| compound | symmetry | functional | electron effective mass [m₀] |
|---|---|---|---|
| Ge2SiAs3 | C2/m | r²SCAN+rVV10 | 0.41 |